Crystal; Space group; System; Method; Remark; Result
diamond-cubic Ge; -; O_i–O_i complex; HSE06 hybrid DFT; -; "E_b (Fermi energy at the valence band edge, positive means attraction) 0.53 eV; E_b (Fermi energy at mid-gap, positive means attraction) 0.53 eV; E_b (Fermi energy at the conduction band edge, positive means attraction) 0.53 eV; E_b (neutral pair from neutral constituents, positive means attraction) 0.53 eV"
TlNiO3; Pnma; -; r2SCAN meta-GGA; -; computed band gap in the semiconducting spin channel 1.00 eV
double perovskite WCa3O6; -; Ca_i defect; HSE06 hybrid DFT; further charges may be stable; "zero-phonon line for hole capture in charge state +1 4.04 eV; Franck-Condon shift d_FC for capture of a hole by a center of charge +1 1.04 eV; mean phonon energy of the q → q + 1 hole-capture transition with q = +1 78 meV; lower bound on the electron–phonon coupling strength (Huang–Rhys S) for hole capture at defect charge +1 13.2; classical activation barrier to radiationless hole capture at a centre of charge +1 2.17 eV; E_em (radiative h⁺ capture, initial charge +1) 3.00 eV"
monoclinic AgPSe3F6; C2/m, monoclinic; -; r2SCAN+rVV10; -; "exfoliation energy per unit area 25.9 meV/Å^2; exfoliation energy E_exf 56 meV/atom; monolayer ionization potential 7.21 eV; monolayer EA 5.41 eV"
columbite Nb2CaO6; -; (100)-oriented surface, O-terminated, with Nb beneath; r2SCAN meta-GGA; -; "occupied surface-state energy referenced to the valence band top 0.32 eV; depth of empty surface states below the conduction band minimum 0.11 eV; direction-averaged surface stress (tensile positive) -1.6 N/m"
monoclinic AlAgSeS; Cc, monoclinic; Ni_Al defect; r2SCAN with HSE06 band edges; further charges may be stable; "unpaired electron count at charge 0 3; unpaired electron count at charge -1 2"
triclinic NbCuO3F; P-1, triclinic; (001)-oriented surface, O-terminated, with F beneath; r2SCAN meta-GGA; -; outward relaxation of surface O atoms relative to the slab center -0.01 Å
SiSe2; I-42d; As on Se's site; r2SCAN+rVV10 with HSE06 band edges; -; "unpaired electron count at charge +1 0.00; unpaired electron count at charge 0 1; unpaired electron count at charge -1 0.00"
Bi2In4S9; P-3c1; N on S's site, site 12g at 0.03 0.38 0.92, in the growth that favours it most; r2SCAN with HSE06 band edges; further charges may be stable; "ΔE_f(q = +3) with the Fermi energy at the VBM 1.48 eV; ΔE_f(q = +2) with the Fermi energy at the VBM 1.59 eV; ΔE_f(q = +1) with the Fermi energy at the VBM 2.20 eV; ΔE_f(q = -1) with the Fermi energy at the VBM 3.71 eV"
tetragonal Be2SeS; I-42d, tetragonal; S_Se defect, under the most favorable growth conditions for the defect; r2SCAN with HSE06 band edges; -; formation energy with the Fermi level at midgap 0.03 eV
Ba4AgAuO6; Cmcm; Ba vacancy, site 8e at 0.35 0 0; r2SCAN with HSE06 band edges; further charges may be stable; "unpaired electron count at charge -1 1; unpaired electron count at charge -2 0.00"
clinobarylite (Be2BaSi2O7); -; N_O defect, 2a site at (0, 0.78, 0.41); DD-RSH-CAM; -; "trap level E_t − E_v (3+/2+) 1.52 eV; trap depth E_c − E_t (3+/2+) 8.35 eV; acceptor ionization energy (0/1-) 4.32 eV; trap depth E_c − E_t (0/1-) 5.55 eV"
hexagonal Mn6ScGe6; P6/mmm, hexagonal; V_Ge[0] defect, 2d site at (1/3, 2/3, 0.5), Ge-rich limit; r2SCAN meta-GGA; -; "energy of formation with atoms fixed at their unrelaxed positions 2.51 eV; ΔM_tot 2.7 μB"
diamond cubic Si; -; O_i–Se_Si complex; HSE06 hybrid DFT; -; "E_b (Fermi energy at the valence band edge, positive means attraction) 0.32 eV; E_b (Fermi energy at mid-gap, positive means attraction) 0.29 eV; E_b (Fermi energy at the conduction band edge, positive means attraction) 0.20 eV; E_b (neutral pair from neutral constituents, positive means attraction) 0.20 eV"
inverse spinel SnZn2O4; Imma, orthorhombic; Li_Zn defect, Wyckoff position 4c at (0.25, 0.25, 0.25), growth conditions giving the defect its lowest formation energy; r2SCAN with HSE06 band edges; further charges may be stable; formation energy with the Fermi level at midgap 0.90 eV
cuprite Cu2O; -; electron self-trapping; r2SCAN meta-GGA; no self-trapped carrier was found; energy gain upon self-trapping 0.00 eV